First-principles data

## silanol-terminated SiO2 (α-cristobalite, (101) face) with 4.9 single ≡Si–OH sites per nm², surface O atom (bonded to Si, and to Hf of the adsorbate; 0.3 Å below the adsorbate-free surface's top heavy atom) beside the adsorbed product of the step O-Hf(C5H5)2Cl* + H2O → O-Hf(C5H5)2(OH)* + HCl (earlier: HfCp2Cl2 binds at O-H and loses Cl as HCl), at a coverage of 0.61/nm²
r2SCAN on r2SCAN+rVV10 geometries results
remark: the product may have lower forms
Bader charge of O (ground state): -1.47 e
Bader charge of O (with the core hole, counting its charge): -0.84 e